DFT results

Crystal & Case & Functional & Remark & Fermi contact coupling of 27Al at the atom carrying the most spin, charge state +1 [MHz] \\
\hline
single oxygen vacancy near the interface between (100)-oriented orthorhombic HfO$_2$ and the amorphous Al$_2$O$_3$ beneath it & z = 3.9 Å into a-Al$_2$O$_3$ (z = 0 at interface 2), bonding neighbors: 3 Al & HSE06 & one site in one model; this method missed its lab check & 114.3 \\